PtTi (Pnma, no. 62) / EAM (force field) (remark: doubtful: it relaxed to a cell whose proportions differ from the given one's by over 8%) / energy relative to the P213 structure: -108.4 meV/atom